Ni4In3Sn3 (P3m1); PET-OMat-S (machine-learned potential); formation energy from the elements -0.14 eV atom⁻¹
FeHg2SeTe2 (C2/m); MACE-MPA-0 (machine-learned potential) (remark: doubtful: the cells may differ in a second way, such as a distortion that only some of them made, so their differences needn't come from the stated change); mean atomic volume 26.8 Å³/atom